{"formula": "a-Al₂O₃ (7.2 OH/nm²)", "case": "surface O atom (bonded to Al, and to P of the adsorbate; level with the adsorbate-free surface's top heavy atom) beside reacted PCl3 (split into Cl2P (on O) and HCl (with H from the slab, with no bond to the surface)), adsorbed at a surface density of 0.90 × 10¹⁴ per cm²", "xc": "r²SCAN+rVV10", "remark": "one small patch, and a learned potential made the glass; the surface is metastable, as it has a lower form; other products may be lower", "O-Al bond distance [angstrom]": 1.80, "O–P bond length to the adsorbate [angstrom]": 1.54}
{"formula": "bare NiAl(110) surface", "case": "O atom (bonded to 2 Al and Ni of the surface; one of 3 alike) of reacted O3 (split into 3 × O (on Al and Ni)), adsorbed at a surface density of 1.08 × 10¹⁴ per cm²", "xc": "r²SCAN+rVV10", "remark": "other products may be lower", "length of the O-Al bond to the substrate [angstrom]": 1.79, "length of the O-Ni bond to the substrate [angstrom]": 2.02, "z − z(top heavy atom of the adsorbate-free surface) [angstrom]": 1.0}
{"formula": "bare RuAl(110) surface", "case": "O atom (bonded to Al and 2 Ru of the surface; one of 3 alike) of reacted O3 (split into 3 × O (on Al and Ru)), adsorbed at a surface density of 1.00 × 10¹⁴ per cm²", "xc": "r²SCAN+rVV10", "remark": "other products may be lower", "length of the O-Al bond to the substrate [angstrom]": 1.78, "closest O–Ru contact distance to the surface [angstrom]": 2.01, "d_max(O–Ru_surf) [angstrom]": 2.04, "z − z(top heavy atom of the adsorbate-free surface) [angstrom]": 1.1}
{"formula": "(101) surface of α-cristobalite SiO₂ with a single-silanol density of 4.9 nm⁻²", "case": "O atom (in C2H8AlHfO3; bonded to Al and Hf; accepting an H bond from O) of the adsorbed product of the step Hf-O-H* + AlMe3 → Hf-O-AlMe2* + CH4 (earlier: HfCl4 binds at O-H and loses Cl as HCl, then H2O replaces the grafted group's Cl with OH, releasing HCl (three times)), adsorbed at a surface density of 0.61 × 10¹⁴ per cm²", "xc": "r²SCAN+rVV10", "remark": "the product may have lower forms", "O-Al bond distance [angstrom]": 1.80, "O-Hf bond distance [angstrom]": 1.95, "length of the hydrogen bond accepted from oxygen, measured between H and the acceptor [angstrom]": 1.68, "z − z(top heavy atom of the adsorbate-free surface) [angstrom]": 1.3}